Computed values

crystal & space group & case & measured & method & remark & largest on-site spin moment [μ_B] \\
\hline
iron(II) niobate (FeNb2O6) & No. 136 & - & FeNb2O6 (Pbcn): ordered moment 3.87 μB (for Fe, 4.2 K) & HSE12 & - & 3.645 \\
UAuCu4 & No. 216 & +1.6% [001] uniaxial strain & - & PBEsol & not the ground state; doubtful: a reported test of magnetic order or of stability may not show what is said of it & 1.363 \\